DFT results

Ti2SnN (P63/mmc), (11-20) surface, 4.7 Å film by r²SCAN → average nearest-neighbor distance ⟨d_NN⟩ 2.202 Å, slab thickness between the outermost nuclei 3.193 Å, shortest interatomic distance 1.949 Å
Ba6PdAg5 (Cmmm, No. 65) by PBEsol → V/N 31 Å³ per atom
NbRuC (P4/nmm, No. 129) by r2SCAN+SOC → V/N 12 Å³ per atom
Au3Sn2Sb (C2/c, No. 15), (100) surface plane, t_film = 10.2 Å by HSE06 → N(E) within ~0.2 eV of E_F 0.266 states/eV per atom
Nb4Co3 (P6/mmm, No. 191) by PET-OMat-S (machine-learned potential) → ΔE_f -0.1 eV per atom
Zn4SeSTe2 (I-4, No. 82) by SG4 → hole effective mass m_h* harmonically averaged over directions 0.259 m_e, Voigt–Reuss–Hill shear modulus 26.26 GPa, Young's modulus (Voigt–Reuss–Hill average) 68.74 GPa, Γ-point frequency of the computational cell's topmost phonon branch 292.4 cm^-1, ΔE_mix vs. I-42d Zn2SeTe and I-42d Zn2STe 1.136 meV atom⁻¹, ν_H 0.309
RbLiO (Pnma, No. 62), (110) surface plane, t_film = 9.2 Å by PBEsol → γ_surf 0.6 J m⁻²
AgC2N3 (Pnma), Mg substituting for Ag, 1 in 8 by r2SCAN+rVV10 (remark: doubtful: it relaxed to a cell whose proportions differ from the given one's by over 8%) → ΔE_sub -2.0 eV
NaCdAs (Pnma, No. 62), (001) surface plane, t_film = 8.0 Å by HSE06 → theoretical lowest direct bandgap 0.651 eV
MoNi2Zn, (110) film, approximately 7 Å thick, with Ti on the outermost Mo sites by r²SCAN → workfunction 4.3 eV
RbLiZnO2 (C2/m), (110) surface, 12.7 Å film by HISS → ionization energy 4.6 eV
Sc2As (P4/nmm, No. 129), (001) surface plane, t_film = 14.8 Å by r²SCAN → γ_surf 1.1 J m⁻²
CuNiV2O7 (Cc, No. 9) by PBEsol → Voigt–Reuss–Hill shear modulus 30.46 GPa, Young's modulus (Voigt–Reuss–Hill average) 82.12 GPa, Γ-point frequency of the computational cell's topmost phonon branch 937.0 cm^-1, largest single-site spin moment (m_max) 1.510 μB, ν_H 0.348, longitudinal sound velocity v_l (polycrystalline) 5.788 km/s
Fr2ScTlBr6 (Fm-3m, No. 225), substitutional chlorine on the bromine site (ClBr), 1 in every 24 substituted by HSE06 → length of lattice vector a 11.72 Å, average distance from the dopant site to its nearest neighbor 2.468 Å, relative change in volume per atom -0.460 %
KAuCdS2 (P2/c), (010) surface, 10.7 Å film by r²SCAN → γ_surf 0.5 J m⁻²
La2Pd2SiAs (P-6m2, No. 187), (11-20) surface plane, t_film = 10.7 Å by optPBE-vdW → workfunction 3.9 eV